DFT results

H-elimination step cyclo[C(CO)CHCHCHCH]* → cyclo[C(CO)CCHCHCH]* + H* on an Pt(111) slab by r2SCAN+rVV10//rev-vdW-DF2 (remark: not checked against measurements) => energy change of the surface reaction, each species adsorbed on its own 0.59 eV
clean GaAs(110) surface, etch step ClF3(g) → ClF (on 1 As) + 2 F (each on 1 Ga) (ClF3 breaking its Cl-F bond), computational cell spanning 1.35 nm² in the surface plane by RPBE//r2SCAN+rVV10 (remark: not checked against measurements; a lower product lies off this path) => relative energy of the product (separated reactants = 0) -3.19 eV
GeSe glass, reaction Ge-Se + HF → Ge-F + H-Se of one molecule with one Ge-Se bond, for one 2.55 Å Ge–Se bond chosen for its low-energy transition state, attacked Ge coordinated by 2 Se, leaving Se by 2 Ge, Ge–Se–Ge angle 107° by rev-vdW-DF2 on r2SCAN+rVV10 geometries (remark: the same calculation in r2SCAN+rVV10 missed its lab check on reaction energies; a learned potential made the glass; the attacked bond doesn't fully break) => energy of the product minus that of the free molecule plus the empty glass 0.00 eV
splitting of surface-bound Mo(NH3)(PF3)5 into surface-bound Mo(NH2)(PF3)5 and one hydrogen adatom on the (001) face of beta-Mo2N terminated by molybdenum and nitrogen by r2SCAN+rVV10//rev-vdW-DF2 (remark: this method puts whole depositions too far uphill) => energy change of the surface reaction, each species adsorbed on its own -1.06 eV
a-Si3N4 (4.3 F nm⁻², 4.3 NH nm⁻²), etch step (*N)3SiF + H(g) → (*N)2SiF• + *NH (H• breaking the Si-N back bond, from the N side), initial bond lengths at the reacting Si: Si–F 1.58, Si–N 1.73, 1.77 and 1.80 Å, cleaved bond 1.73 Å, 1.16 nm² supercell by HSE06-D3(BJ)//r2SCAN+rVV10 (remark: not checked against measurements; its edge-sharing tetrahedra may be unusually reactive; one patch of a glass that a learned potential made; one site of one small amorphous model; other bonds change too; the surface is metastable, as it has a lower form) => relative energy of the product (separated reactants = 0) 1.07 eV
CHCHN(ads) → C2H2(ads) + N(ads) on Al-terminated NiAl(100) by optB88-vdW//rev-vdW-DF2 (remark: not checked against measurements) => energy change of the surface reaction, each species adsorbed on its own -0.30 eV
In2O3 glass, reaction In-O + HBr → In-Br + H-O of one molecule with one In-O bond, averaged over 3 representative bonds by PBE0-D3(BJ) on r2SCAN+rVV10 geometries (remark: the same calculation in r2SCAN+rVV10 missed its lab check on reaction energies; a learned potential made the glass; the search is unsure in glasses with a metal; many such bonds gave no path; at some sites the attacked bond doesn't fully break; at some sites the energy may include a settling of the glass; at some sites the gap nearly closes, so one determinant may be unreliable) => energy of the product minus that of the free molecule plus the empty glass 0.92 eV
non-crystalline SiOₓ of composition x = 1.75 (Si40O70 cell), reaction Si-Si + HBr → Si-Br + H-Si of one molecule with one Si-Si bond, at a 2.32 Å bond chosen as representative, where the Si under attack is bound to 3 O and 1 Si and the departing Si to 2 O and 2 Si, the latter's back bonds at 106°, 106° and 117° to the bond by rev-vdW-DF2 on r2SCAN+rVV10 geometries (remark: the same calculation in r2SCAN+rVV10 missed its lab check on reaction energies; the glass is a bond-switching model; other bonds change too) => energy of the product minus that of the free molecule plus the empty glass 2.22 eV